{"formula": "Cs2ZnZrSe4", "sg": "Fddd", "xc": "r2SCAN+rVV10", "net magnetization [Bohr magnetons per atom]": 0.00}
{"formula": "Sr3Lu4O9", "sg": "R32", "xc": "DFT (r2SCAN)", "net magnetization [Bohr magnetons per atom]": 0.00}
{"formula": "RbLaO2", "sg": "P63/mmc", "xc": "r2SCAN+rVV10", "net magnetization [Bohr magnetons per atom]": 0.00}
{"formula": "CsNaLiAlO3", "sg": "Cc", "xc": "PBE0", "net magnetization [Bohr magnetons per atom]": 0.00}
{"formula": "CsIrPtSiAs", "sg": "Imm2", "xc": "DFT-PBEsol", "net magnetization [Bohr magnetons per atom]": 0.00}
{"formula": "Al3AsP2", "sg": "Cc", "xc": "r2SCAN+rVV10", "net magnetization [Bohr magnetons per atom]": 0.00}
{"formula": "PbPd3O4", "sg": "Imma", "xc": "HSEsol", "net magnetization [Bohr magnetons per atom]": 0.00}
{"formula": "silver nickelate", "sg": "Pmmn", "xc": "DFT (r2SCAN)", "net magnetization [Bohr magnetons per atom]": 0.00}
{"formula": "CaZr2O5", "sg": "Cmcm", "xc": "DFT (r2SCAN)", "net magnetization [Bohr magnetons per atom]": 0.00}
{"formula": "Sr5RuO8", "sg": "Pbam", "xc": "DFT-PBEsol", "net magnetization [Bohr magnetons per atom]": 0.14}
{"formula": "Ti2Fe4GeSi", "sg": "P4/mmm", "xc": "DFT-PBEsol", "net magnetization [Bohr magnetons per atom]": 0.00}
{"formula": "KInF3", "sg": "P21/c", "xc": "r2SCAN+rVV10", "net magnetization [Bohr magnetons per atom]": 0.00}
{"formula": "CdPoO3", "sg": "R3c", "xc": "DFT (r2SCAN)", "net magnetization [Bohr magnetons per atom]": 0.00}
{"formula": "(CH4)8(CS2)", "sg": "C2", "xc": "r2SCAN+rVV10", "net magnetization [Bohr magnetons per atom]": 0.00}
{"formula": "Pt2SeS", "sg": "P-4", "xc": "hybrid DFT (HSE06)", "net magnetization [Bohr magnetons per atom]": 0.00}
{"formula": "TlCaSn2(SO4)6", "sg": "R3", "xc": "r2SCANh", "net magnetization [Bohr magnetons per atom]": 0.00}
{"formula": "MnCu3Sb2", "sg": "P4mm", "xc": "DFT (r2SCAN)", "remark": "the magnetic order is undecided", "net magnetization [Bohr magnetons per atom]": 0.70}
{"formula": "In3RhS6", "sg": "Fdd2", "xc": "rev-vdW-DF2", "net magnetization [Bohr magnetons per atom]": 0.00}
{"formula": "Hf2CuB3", "sg": "P-3m1", "xc": "DFT (r2SCAN)", "net magnetization [Bohr magnetons per atom]": 0.00}
{"formula": "HgPdO2", "sg": "C2/m", "xc": "r2SCAN+rVV10", "net magnetization [Bohr magnetons per atom]": 0.00}
{"formula": "Zr5Ge3Te", "sg": "Aea2", "xc": "DFT (r2SCAN)", "net magnetization [Bohr magnetons per atom]": 0.00}
{"formula": "ScAl3C3", "sg": "P63/mmc", "xc": "r2SCAN+rVV10", "net magnetization [Bohr magnetons per atom]": 0.00}
{"formula": "Be3Al2Ge3As8", "sg": "I-43m", "xc": "DFT-PBEsol", "net magnetization [Bohr magnetons per atom]": 0.00}
{"formula": "HfGaAl2", "sg": "I4/mmm", "xc": "DFT (r2SCAN)", "net magnetization [Bohr magnetons per atom]": 0.00}